Calculated properties

With r2SCAN+rVV10, we obtain for RuB2(110)/MoO3(100) a shortest distance across of 1.35 Å and an interface dipole of -1.11 eV. With r²SCAN, we obtain for ordered CaSn0.75Ge0.25 (space group #25) a formation energy of -0.7 eV per atom. Calculations on YCo2Si2 (yttrium cobalt silicide) (space group #139) with r²SCAN yield a shear modulus of 109 GPa. With r²SCAN, we obtain for γ-Mg2GeO4 a density of 4.39 g/cm³, an energy above competing phases of -18 meV/atom and a cohesive energy of 5.23 eV/atom. Experimentally, it has a density of 4.389 g/cm³ (spinel, single crystal, 298 K). With r2SCAN+rVV10, we obtain for V2ReCo (space group Fm-3m) (partner: MgO(001)) a work of adhesion to MgO(001) by r2SCAN+rVV10 of 2.50 J/m² and a wetting ratio with MgO(001) by r2SCAN+rVV10 of 0.35. Calculations on NiSi2(110)/In4Sn3O12(100) with r2SCAN+rVV10 (remark: this method failed a lab check: work of separation) yield a work of separation of 1.34 J/m². Calculations on Al0.625Ga0.375N/In0.125Ga0.875N on GaN(0001) with HSE06 + spin-orbit coupling yield an electron barrier from the first layer into the second of -1.06 eV, a calculated first layer's gap of 4.31 eV and a calculated second layer's gap of 2.75 eV. With r2SCAN+rVV10, we obtain for MgO2H2(0001)/BeTe(110) a work of separation of 0.192 J/m², a shortest distance across of 2.76 Å and an interface dipole of -0.141 eV.